Calculated properties

compound; system; functional; remark; result
amorphous ternary oxide containing indium and zinc in a mole ratio of 2 to 1; "hydroxyl's O at interstitial H (charge -1; with two electrons trapped on metals)"; LAK on r²SCAN geometries; "such values missed their lab check; a learned potential made the glass; most sites may ionize in a larger cell; some sites aren't minima in HSE06; most sites include a lasting rearrangement of the glass; most sites are probably less stable than at charge +1"; "average absolute ¹⁷O quadrupole coupling constant C_Q for 33 sites 5.73 MHz; lower end of the range of ¹⁷O C_Q magnitudes across 33 sites 4.37 MHz; unsigned ¹⁷O QCC (C_Q), max. over 33 sites 7.92 MHz; standard deviation (1σ) of the magnitude of the ¹⁷O quadrupolar coupling constant C_Q over 33 sites 0.80 MHz; average of abs(C_Q) for oxygen-17 over the 6 sites where it is bound to 2 In 5.87 MHz; mean magnitude of the ¹⁷O quadrupolar coupling constant C_Q over the 7 sites coordinated by 2 In and 1 Zn 5.62 MHz"
amorphous ternary oxide containing gallium and zinc in a mole ratio of 1 to 1; hydroxyl's O at an O vacancy holding two H (charge +2); DFT-r2SCAN; "such values missed their lab check; a learned potential made the glass; some sites include a lasting rearrangement of the glass"; "average absolute ¹⁷O quadrupole coupling constant C_Q for 8 sites 6.42 MHz; lower end of the range of ¹⁷O C_Q magnitudes across 8 sites 4.73 MHz; unsigned ¹⁷O QCC (C_Q), max. over 8 sites 7.52 MHz; standard deviation (1σ) of the magnitude of the ¹⁷O quadrupolar coupling constant C_Q over 8 sites 1.01 MHz; average of abs(C_Q) for oxygen-17 over the 3 sites where it is bound to 2 Ga 7.35 MHz; average of abs(C_Q) for oxygen-17 over the 3 sites where it is bound to 3 Zn 5.39 MHz"
In-Ga-Zn oxide (amorphous, 3:2:1 metal atomic ratio); "O atom (of those within 4 Å) whose 1s level changes most at an O vacancy holding one H (charge -1; with two electrons trapped on metals)"; LAK on r²SCAN geometries; "such values missed their lab check; a learned potential made the glass; most sites may ionize in a larger cell; some sites include a lasting rearrangement of the glass; most sites are probably less stable than at charge +1"; "average absolute ¹⁷O quadrupole coupling constant C_Q for 32 sites 3.66 MHz; lower end of the range of ¹⁷O C_Q magnitudes across 32 sites 1.49 MHz; unsigned ¹⁷O QCC (C_Q), max. over 32 sites 6.58 MHz; standard deviation (1σ) of the magnitude of the ¹⁷O quadrupolar coupling constant C_Q over 32 sites 1.25 MHz; mean magnitude of the ¹⁷O quadrupolar coupling constant C_Q over the 8 sites coordinated by 2 In and 1 Ga 4.27 MHz; mean abs(C_Q) of ¹⁷O over 3 sites coordinated by 2 In, 1 Ga and 1 Zn 2.97 MHz"
amorphous In2O3 (a-In2O3); hydroxyl's O at an O vacancy holding two H (charge +2); LAK on r²SCAN geometries; "such values missed their lab check; a learned potential made the glass"; "average absolute ¹⁷O quadrupole coupling constant C_Q for 7 sites 5.62 MHz; lower end of the range of ¹⁷O C_Q magnitudes across 7 sites 4.56 MHz; unsigned ¹⁷O QCC (C_Q), max. over 7 sites 6.23 MHz; standard deviation (1σ) of the magnitude of the ¹⁷O quadrupolar coupling constant C_Q over 7 sites 0.54 MHz"
In-Ga-Zn oxide (amorphous, 2:1:3 metal atomic ratio); O atom (of those within 4 Å) whose 1s level changes most at an O vacancy holding two H (charge 0); LAK on r²SCAN geometries; "such values missed their lab check; a learned potential made the glass"; "average absolute ¹⁷O quadrupole coupling constant C_Q for 7 sites 2.88 MHz; lower end of the range of ¹⁷O C_Q magnitudes across 7 sites 1.22 MHz; unsigned ¹⁷O QCC (C_Q), max. over 7 sites 3.94 MHz; standard deviation (1σ) of the magnitude of the ¹⁷O quadrupolar coupling constant C_Q over 7 sites 0.94 MHz"
In-Ga-Zn oxide (amorphous, 3:1:2 metal atomic ratio); O atom (of those within 4 Å) whose 1s level changes most at interstitial H (charge -1); HSE06 on r²SCAN geometries; "such values missed their lab check; a learned potential made the glass; some sites aren't minima in HSE06; some sites include a lasting rearrangement of the glass; most sites probably have a lower form"; "average absolute ¹⁷O quadrupole coupling constant C_Q for 28 sites 4.04 MHz; lower end of the range of ¹⁷O C_Q magnitudes across 28 sites 1.50 MHz; unsigned ¹⁷O QCC (C_Q), max. over 28 sites 6.56 MHz; standard deviation (1σ) of the magnitude of the ¹⁷O quadrupolar coupling constant C_Q over 28 sites 1.20 MHz"
In-Ga-Zn oxide (amorphous, 1:4:1 metal atomic ratio); "hydroxyl's O at interstitial H (charge -1; with two electrons trapped on metals)"; HSE06 on r²SCAN geometries; "such values missed their lab check; a learned potential made the glass; some sites may ionize in a larger cell; some sites aren't minima in HSE06; most sites include a lasting rearrangement of the glass; most sites are probably less stable than at charge +1"; "average absolute ¹⁷O quadrupole coupling constant C_Q for 34 sites 5.81 MHz; lower end of the range of ¹⁷O C_Q magnitudes across 34 sites 2.18 MHz; unsigned ¹⁷O QCC (C_Q), max. over 34 sites 7.70 MHz; standard deviation (1σ) of the magnitude of the ¹⁷O quadrupolar coupling constant C_Q over 34 sites 1.25 MHz; average of abs(C_Q) for oxygen-17 over the 7 sites where it is bound to 2 Ga 6.59 MHz; mean magnitude of the ¹⁷O quadrupolar coupling constant C_Q over the 7 sites coordinated by 1 In and 1 Ga 6.14 MHz"